Calculated properties

| Crystal | Case | Functional | Remark | Result |
|---|---|---|---|---|
| a-InGaO (In:Ga = 1:1) | O atom (bonded to 3 In; 3.82 Å from the defect) at an O vacancy holding one H (charge +1; as H on metal; the missing O was bonded to 1 In and 2 Ga; nearest metals Ga at 1.6 Å, In at 2.1 Å, Ga at 2.1 Å, In at 3.5 Å and Ga at 3.7 Å) | r2SCAN | such values missed their lab check; a learned potential made the glass | NQCC C_Q for ¹⁷O 5.05 MHz; electric field gradient asymmetry parameter 0.78 |
| a-InGaO (In:Ga = 2:1) | O atom (bonded to 2 In and 2 Ga; 3.49 Å from the defect) at an O vacancy holding one H (charge +1; as H on metal; the missing O was bonded to 1 In and 2 Ga; nearest metals Ga at 1.8 Å, Ga at 2.0 Å, In at 2.6 Å, In at 3.3 Å and In at 3.3 Å) | r2SCAN | such values missed their lab check; a learned potential made the glass | NQCC C_Q for ¹⁷O 2.12 MHz; electric field gradient asymmetry parameter 0.64 |
| amorphous Ga2O3 | O atom (bonded to 3 Ga; 3.20 Å from the defect) at an O vacancy holding two H (charge 0; as two H on metals; the missing O was bonded to 3 Ga; nearest metals Ga at 1.7 Å, Ga at 2.1 Å, Ga at 2.9 Å, Ga at 3.2 Å and Ga at 3.5 Å) | LAK on r2SCAN geometries | such values missed their lab check; a learned potential made the glass | NQCC C_Q for ¹⁷O 5.44 MHz |
| a-InGaO (In:Ga = 3:1) | O atom (bonded to 3 In and 1 Ga; 3.10 Å from the defect) at an O vacancy (charge 0; the missing O was bonded to 2 In and 2 Ga; nearest metals Ga at 1.5 Å, Ga at 1.7 Å, In at 2.5 Å, In at 2.7 Å and In at 3.6 Å) | r2SCAN | such values missed their lab check; a learned potential made the glass | NQCC C_Q for ¹⁷O -1.22 MHz; electric field gradient asymmetry parameter 0.66 |
| amorphous Ga-Zn oxide (Ga:Zn = 1:1) | O atom (bonded to 1 Ga and 3 Zn at 1.87 to 2.14 Å), defect-free, quenched sample 3 | r2SCAN with semicore states | such values missed their lab check; a learned potential made the glass | NQCC C_Q for ¹⁷O 2.94 MHz |
| a-InZnO (In:Zn = 2:1) | O atom (bonded to 4 In at 2.11 to 2.30 Å), defect-free, quenched sample 3 | r2SCAN with semicore states | such values missed their lab check; a learned potential made the glass | NQCC C_Q for ¹⁷O 1.92 MHz |
| a-InGaZnO (In:Ga:Zn = 1:1:2) | O atom (bonded to 1 Ga and 2 Zn; to 2 Ga and 1 Zn without the defect; 3.57 Å from the defect) at an O vacancy with one H 2.1 Å away (charge -1; as H on metal; the missing O was bonded to 2 Ga and 1 Zn; the metals nearest to the vacant site are Ga at 1.4 Å, Ga at 1.4 Å, Zn at 2.1 Å, In at 3.1 Å and Zn at 3.1 Å) | r2SCAN | such values missed their lab check; a learned potential made the glass; metals trap two of the electrons, and in HSE06 such forms are almost never as stable as charge +1; the sign means little, as η is near 1 | NQCC C_Q for ¹⁷O -4.49 MHz; electric field gradient asymmetry parameter 0.95 |
| a-InZnO (In:Zn = 1:1) | O atom (bonded to 3 In and 1 Zn; 3.84 Å from the defect) at interstitial H (charge +1; as a hydroxyl; nearest metals In at 2.4 Å, Zn at 2.4 Å, In at 2.7 Å, Zn at 2.7 Å and In at 2.7 Å) | r2SCAN | such values missed their lab check; a learned potential made the glass | NQCC C_Q for ¹⁷O 2.52 MHz; electric field gradient asymmetry parameter 0.60 |
| a-InGaZnO (In:Ga:Zn = 4:1:1) | O atom (neighbours Ga at 1.89 Å (which has 4 O), Ga at 1.97 Å (4 O), Zn at 2.10 Å (4 O), In at 2.19 Å (5 O); 2.48 Å from the defect) at an O vacancy holding one H (charge -1; as H on metal; the missing O was bonded to 2 In, 1 Ga and 1 Zn; nearest metals Zn at 2.0 Å, In at 2.2 Å, In at 2.3 Å, Ga at 2.5 Å and Ga at 3.3 Å) | HSE06 on r2SCAN geometries | such values missed their lab check; a learned potential made the glass; it may ionize in a larger cell; metals trap two of the electrons, and in HSE06 such forms are almost never as stable as charge +1 | NQCC C_Q for ¹⁷O 2.76 MHz; electric field gradient asymmetry parameter 0.44 |
| a-InGaZnO (In:Ga:Zn = 2:1:1) | O atom (bonded to 2 In, 1 Ga and 1 Zn; 2.78 Å from the defect) at an O vacancy with one H 2.3 Å away (charge -1; as H on metal; the missing O was bonded to 1 In and 2 Ga; the metals nearest to the vacant site are Ga at 1.7 Å, In at 1.7 Å, Ga at 2.2 Å, Zn at 3.2 Å and In at 3.2 Å) | HSE06 on r2SCAN geometries | such values missed their lab check; a learned potential made the glass; it may ionize in a larger cell; metals trap two of the electrons, and in HSE06 such forms are almost never as stable as charge +1 | NQCC C_Q for ¹⁷O -2.45 MHz |
| amorphous In-Ga-Zn oxide (In:Ga:Zn = 2:3:1) | O atom (neighbours Ga at 1.82 Å (which has 5 O), Ga at 1.86 Å (5 O), In at 2.07 Å (5 O); 3.01 Å from the defect) at an O vacancy (charge 0; the missing O was bonded to 1 In and 2 Ga; nearest metals Ga at 1.6 Å, Ga at 1.6 Å, In at 2.3 Å, Ga at 3.5 Å and Ga at 3.8 Å) | r2SCAN | such values missed their lab check; a learned potential made the glass; the sign means little, as η is near 1 | NQCC C_Q for ¹⁷O 4.61 MHz; electric field gradient asymmetry parameter 0.90 |
| a-InGaZnO (In:Ga:Zn = 1:4:1) | O atom (bonded to 1 In, 1 Ga and 1 Zn; 3.26 Å from the defect) at an O vacancy holding two H (charge +2; as one H on metal and a hydroxyl; the missing O was bonded to 1 In, 1 Ga and 1 Zn; nearest metals Ga at 2.1 Å, Zn at 2.2 Å, In at 2.7 Å, Ga at 2.8 Å and Zn at 3.1 Å) | LAK on r2SCAN geometries | such values missed their lab check; a learned potential made the glass | NQCC C_Q for ¹⁷O 4.64 MHz |
| amorphous Ga-Zn oxide (Ga:Zn = 1:2) | O atom (bonded to 2 Ga and 1 Zn at 1.85 to 1.96 Å), defect-free, quenched sample 4 | LAK on r2SCAN geometries | such values missed their lab check; a learned potential made the glass | NQCC C_Q for ¹⁷O 3.80 MHz |
| a-InGaZnO (In:Ga:Zn = 3:2:1) | O atom (bonded to 2 In and 1 Ga; 2.73 Å from the defect) at interstitial H (charge +1; as a hydroxyl; nearest metals Zn at 2.3 Å, Ga at 2.4 Å, In at 2.6 Å, Ga at 3.0 Å and In at 3.0 Å) | r2SCAN | such values missed their lab check; a learned potential made the glass | NQCC C_Q for ¹⁷O -3.69 MHz; electric field gradient asymmetry parameter 0.56 |
| a-InGaZnO (In:Ga:Zn = 1:1:4) | O atom (bonded to 1 In and 2 Zn; 3.81 Å from the defect) at interstitial H (charge -1; as H on metal; nearest metals Zn at 1.7 Å, In at 2.0 Å, Zn at 2.8 Å, In at 3.3 Å and Zn at 3.4 Å) | LAK on r2SCAN geometries | such values missed their lab check; a learned potential made the glass; usually not the lowest form at this charge | NQCC C_Q for ¹⁷O 4.83 MHz |
| amorphous InGaZnO4 (cooled at 3 K/ps) | O atom (bonded to 2 Ga and 1 Zn at 1.85 to 2.04 Å), defect-free, quenched sample 6 | r2SCAN with semicore states | such values missed their lab check; a learned potential made the glass | NQCC C_Q for ¹⁷O 4.62 MHz |
| amorphous In-Ga-Zn oxide (In:Ga:Zn = 5:1:6) | O atom (bonded to 2 In and 3 Zn at 1.98 to 2.38 Å), defect-free, quenched sample 6 | r2SCAN with semicore states | such values missed their lab check; a learned potential made the glass | NQCC C_Q for ¹⁷O 2.64 MHz |
| a-InGaZnO (In:Ga:Zn = 1:3:2) | O atom (bonded to 2 Ga and 1 Zn; 2.42 Å from the defect) at an O vacancy with one H 2.5 Å away (charge -1; as H on metal; the missing O was bonded to 2 In, 1 Ga and 1 Zn; the metals nearest to the vacant site are In at 1.8 Å, In at 1.9 Å, Ga at 2.3 Å, Zn at 2.5 Å and Zn at 3.7 Å) | LAK on r2SCAN geometries | such values missed their lab check; a learned potential made the glass; metals trap two of the electrons, and in HSE06 such forms are almost never as stable as charge +1 | NQCC C_Q for ¹⁷O 4.96 MHz |
| a-InGaO (In:Ga = 1:5) | O atom (bonded to 1 In and 1 Ga at 1.79 to 2.06 Å), defect-free, quenched sample 4 | LAK on r2SCAN geometries | such values missed their lab check; a learned potential made the glass | NQCC C_Q for ¹⁷O 5.16 MHz |
| a-GaZnO (Ga:Zn = 5:1) | O atom (bonded to 3 Ga; 3.97 Å from the defect) at two interstitial H from a split H2 (charge 0; as one H on metal and a hydroxyl; the metals nearest to either H are Ga at 1.6 Å, Ga at 2.4 Å, Ga at 2.5 Å, Zn at 2.8 Å and Ga at 3.0 Å) | LAK on r2SCAN geometries | such values missed their lab check; a learned potential made the glass | NQCC C_Q for ¹⁷O 4.77 MHz |
| a-GaZnO (Ga:Zn = 2:1) | O atom (bonded to 2 Ga and 1 Zn; 3.01 Å from the defect) at interstitial H (charge -1; as H on metal; nearest metals Ga at 1.6 Å, Ga at 2.5 Å, Zn at 2.6 Å, Ga at 2.9 Å and Ga at 3.1 Å) | HSE06 on r2SCAN geometries | such values missed their lab check; a learned potential made the glass; usually not the lowest form at this charge | NQCC C_Q for ¹⁷O 5.47 MHz |
| a-InGaZnO (In:Ga:Zn = 2:1:2) | O atom (bonded to 3 In and 1 Zn; 2.74 Å from the defect) at an O vacancy (charge +2; the missing O was bonded to 1 In and 3 Zn; nearest metals Zn at 1.9 Å, Zn at 2.4 Å, Zn at 2.4 Å, In at 2.6 Å and Zn at 3.1 Å) | HSE06 on r2SCAN geometries | such values missed their lab check; a learned potential made the glass | NQCC C_Q for ¹⁷O -2.93 MHz |
| amorphous In-Zn oxide (In:Zn = 5:1) | O atom (bonded to 3 In and 1 Zn; 3.64 Å from the defect) at an O vacancy with one H 3.7 Å away (charge -1; as H on metal; the missing O was bonded to 3 In; the metals nearest to the vacant site are In at 1.9 Å, In at 2.0 Å, In at 2.4 Å, In at 2.7 Å and Zn at 4.0 Å) | HSE06 on r2SCAN geometries | such values missed their lab check; a learned potential made the glass; the structure isn't a minimum in HSE06; it may ionize in a larger cell; metals trap two of the electrons, and in HSE06 such forms are almost never as stable as charge +1 | NQCC C_Q for ¹⁷O -2.98 MHz |
| a-InGaO (In:Ga = 1:2) | O atom (bonded to 2 In and 1 Ga; 3.36 Å from the defect) at interstitial H (charge +1; as a hydroxyl; nearest metals Ga at 2.6 Å, Ga at 2.6 Å, Ga at 2.7 Å, Ga at 3.1 Å and In at 3.3 Å) | LAK on r2SCAN geometries | such values missed their lab check; a learned potential made the glass; includes a lasting rearrangement of the glass | NQCC C_Q for ¹⁷O 5.01 MHz |